First-principles data

Crystal, Space group, Theory, Result
Sr₂Pd₆SiP, "R3̄m, no. 166", DFT-r2SCAN, unscreened Drude plasma frequency ħω_p 3.21 eV; lowest of the three principal unscreened plasma energies 2.51 eV; lowest plasmon excitation energy 10.31 eV; solar absorptance α_s (opaque) 48 %; T_vis of a 10 nm film 30 %; spectral extent of optical hyperbolicity 0.00 eV
Zr₄CuAl, "P4/mcc, no. 124", DFT-r2SCAN, bulk modulus B_0 105 GPa
Sc2Pd, P-62m, DFT-r2SCAN, "L* (CIELAB colour) 69; CIELAB a* (+ red, − green) 2; CIELAB b* (+ yellow, − blue) -1; C*_ab 2"
Sr₂(Se₂O₅)(SeO₃), "P1̄, no. 2", DFT-r2SCAN, average Bader charge of Sr 1.69 e; average Bader charge of Se 2.04 e; average Bader charge of O -1.19 e
LaAu5Al2, Immm, DFT-r2SCAN, absolute value of eQV_zz/h at the aluminum nucleus 8.28 MHz; highest NQR transition frequency for Al 2.37 MHz
Cs2CuPdO4, Amm2, r²SCAN+U, palladium site moment 0.36 μ_B
VWMo₆, "P4/mmm, no. 123", DFT-r2SCAN, V 3d PDOS per atom integrated over occupied states 3.8; occupied V 3d band center relative to the Fermi level -1.91 eV; W 5d PDOS per atom integrated over occupied states 4.8; occupied W 5d band center relative to the Fermi level -2.97 eV; Mo 4d PDOS per atom integrated over occupied states 5.2; occupied Mo 4d band center relative to the Fermi level -2.81 eV
Hf₆PdIn₂, "P6̄2m, no. 189", DFT-r2SCAN, average interband ε₂ between 800 and 2500 nm 26
Ba2AlSn3, Cm, DFT-r2SCAN, elastic modulus c44 42.3 GPa; elastic modulus c55 26.1 GPa; elastic modulus c66 17.2 GPa; elastic modulus c15 -16.8 GPa; elastic modulus c25 3.0 GPa; elastic modulus c35 -3.6 GPa
Cs₂RbH₃, "P3̄m1, no. 164", r²SCAN+rVV10, splitting of the top two valence bands 0.53 eV
Li₆WO₆, "R3̄, no. 148", DFT-r2SCAN, O-site V_zz -1.12 ×10²¹ V/m²; asymmetry parameter of the electric field gradient at O 0.51; absolute value of eQV_zz/h at the oxygen nucleus 0.695 MHz; highest NQR transition frequency for O 0.199 MHz
LiTl2MnCl5, Cmc21, DFT-HSE06, calculated band-gap energy 3.7 eV
Ca₂Mg₂Bi₃, "C2/m, no. 12", DFT-HSE06, calculated minimum direct energy gap 0.61 eV; calculated band gap in the presence of spin-orbit coupling 0.13 eV; calculated smallest same-k valence-to-conduction gap with SOC 0.13 eV
Rb4NpPu3O8, R-3m, DFT-r2SCAN, total magnetic moment per atom 0.0 μB/atom
MnGa2Se4, I-4, DFT-r2SCAN, "Mn 3d PDOS per atom integrated over occupied states 5.3; manganese 3d band centre (filled states only, valence band top at zero) -2.62 eV; Ga 4s PDOS per atom integrated over occupied states 1.0; gallium 4s band centre (filled states only, valence band top at zero) -7.11 eV; Ga 4p PDOS per atom integrated over occupied states 1.7; Se 4p PDOS per atom integrated over occupied states 4.6"
La₃Zn₄Ga₄, "Immm, no. 71", DFT-r2SCAN, La-5d N(E_F) per eV per La atom 0.98; La-4f N(E_F) per eV per La atom 0.084; Zn-3d N(E_F) per eV per Zn atom 0.013; Ga-4s N(E_F) per eV per Ga atom 0.018; Ga-4p N(E_F) per eV per Ga atom 0.43
RbBrO4, Pnma, DFT-r2SCAN, hole effective mass along b 12 m_e; hole effective mass along c 14 m_e; hole effective mass along [100] 36 m_e
Al₃H₇S, "P3m1, no. 156", r²SCAN+rVV10, effective mass of holes in the a–b plane 1.7 m_e; hole effective mass along c 12 m_e
K₂Na₂Sb₂F₁₀·3H₂O, "Cmcm, no. 63", r²SCAN + spin-orbit coupling, VB spin splitting 0.00 meV; linear spin-splitting coefficient for holes 0.00 eV Å; conduction-band spin splitting 0.00 meV; spin-splitting coefficient α_CB 0.00 eV Å
Mg₆PdSn, "P4/mmm, no. 123", DFT-r2SCAN, elastic modulus c11 86.1 GPa; elastic modulus c12 33.7 GPa; elastic modulus c13 47.0 GPa; elastic modulus c33 73.1 GPa; elastic modulus c44 33.3 GPa; elastic modulus c66 34.8 GPa
YI₂Cl, "C2/m, no. 12", r²SCAN+rVV10, hole effective mass along a direction 3° from [101] 0.61 m_e; hole effective mass along b 2.1 m_e; hole effective mass along a direction 4° from [101̄] 2.3 m_e
TbIrIn, "P6̄2m, no. 189", DFT-r2SCAN, interband ε_2 at 0.5 eV 71; interband ε_2 at 0.75 eV 68; interband ε_2 at 1 eV 37; interband ε_2 at 1.25 eV 27; interband ε_2 at 1.5 eV 24; interband ε_2 at 2 eV 14
TiIrO₄, "Cmmm, no. 65", DFT-r2SCAN, optical absorption per unit volume of a small spherical particle in water between 400 and 700 nm 13 μm²/μm³; optical absorption per unit volume of a small spherical particle in water between 700 and 1350 nm 11 μm²/μm³
Sr₆PtAu₅, "Cmmm, no. 65", DFT-r2SCAN, "L* (CIELAB colour) 66; CIELAB a* (+ red, − green) -6; CIELAB b* (+ yellow, − blue) -1; C*_ab 6"